DFT results

SCAN gives B substituting for C in TaWC [P3m1] (1 in 9) (remark: doubtful: it includes the strain energy of another functional's geometry) a substitution energy of -0.09 eV.